C20H15OPS2 in P-1 by r²SCAN+rVV10 -> hole mass (along b) 2.1 m_e